Within r2SCAN+rVV10, NaSnN (P63mc, No. 186) is found to have an E_f of -0.2 eV atom⁻¹.
Sc2ZrAs2Se2 (C2/m, No. 12) was studied in r2SCAN+rVV10, where its E_f equals -1.6 eV atom⁻¹.
Within DFT (r2SCAN), TiSi5O12 (P1, No. 1) is found to have an E_f of -3.0 eV atom⁻¹.
Re7CoN2 (P-6m2, No. 187) was studied in DFT (r2SCAN), where its E_f equals 0.0 eV atom⁻¹.